Calculated properties

r2SCAN meta-GGA predicts that TiRb2BrCl5 (space group I4mm) ([110] axis strained uniaxially by +2.25%) has a V/N of 28.8 Å³/atom.